DFT results

Formula & Symmetry & Case & Method & Remark & Energy per atom referenced to the Pc atomic arrangement [meV/atom] \\
\hline
TaNbP2 & P1 & Imm2 order & HSEsol & doubtful: it includes the strain energy of another functional's geometry & -0.010 \\
TaNbSb$_2$ & #9 & - & DFT (PBE) & doubtful: it includes the strain energy of another functional's geometry & 0.401 \\